First-principles data

aqueous [Sn(C₂O₄)₂(H₂O)₂] complex, octahedral, singlet, ligand bound by 4 carboxyl O; ligand, in any protonation state: oxalate
functional: ωB97M-V/SMD//B3LYP-D4 with no outer waters
HOMO energy: -10.617 eV
LUMO energy (may be a diffuse state): -0.125 eV
continuum solvation energy: -318.1 kJ/mol
dipole moment: 22.50 D

aqueous [Hf(C4H2O4)(OH)2(H2O)5], dodecahedral, singlet, ligand bound by 1 carboxyl O; ligand, in any protonation state: maleate
functional: ωB97M-V/SMD//B3LYP-D4 with no outer waters
HOMO energy: -9.739 eV
LUMO energy (may be a diffuse state): 0.636 eV
continuum solvation energy: -217.9 kJ/mol
dipole moment: 8.19 D